Computed values

Within r²SCAN ΔSCF, a-InZnO (In:Zn = 2:1) (quenched structure 7, no defects) (remark: such values missed their lab check; a learned potential made the glass) is found to have a change in the mean binding-energy difference O 1s less In 3d (relative to crystalline In2O3) of -0.12 eV and a change in the mean binding-energy difference O 1s less Zn 2p (relative to crystalline ZnO) of -0.51 eV.